Calculated properties

Compound  Symmetry  Method  Result
SrCr₂(SeO₃)₄  P2/m, No. 10  r2SCAN+U  shear modulus 36.5 GPa; Young's modulus 91.1 GPa; Poisson ratio 0.25; density 4.35 g/cm³; hydrostatic bulk modulus 56.8 GPa; universal anisotropy index 1.1
Sr₂Pd₃Si₂  C2/m, No. 12  r²SCAN  calculated band gap 0.0 eV